Sc₄As₃Se (Pm3̄m, no. 221), spin-orbit: if heavy | phonons alone in r2SCAN, at 300 K | resistivity due to phonon scattering at 300 K, calculated with the r2SCAN functional and any correction for spin-orbit interaction 18.18 μΩ cm | electron mean free path λ at 300 K (r2SCAN, with any SOC correction) 13.7 nm